At the MACE-MPA-0 (machine-learned potential) level, monoclinic Mg4ZnO5 [C2/m] shows a shear modulus (VRH average) of 99.84 GPa, a Hill-averaged Young's modulus of 245.7 GPa, a Poisson's ratio (Hill) of 0.231, a longitudinal sound velocity vl (polycrystalline) of 8.302 km s⁻¹, an aggregate shear-wave velocity VS of 4.913 km s⁻¹ and a Debye temperature derived from elastic moduli of 758.7 K.
At the SevenNet-l3i5 (machine-learned potential) level, trigonal Ti3Mo3Al2C4 [P3m1] shows a shear modulus (VRH average) of 79.41 GPa, a Hill-averaged Young's modulus of 209.0 GPa, a C11 of 297.0 GPa, a C12 of 126.2 GPa, a C13 of 141.8 GPa and a C33 of 291.8 GPa.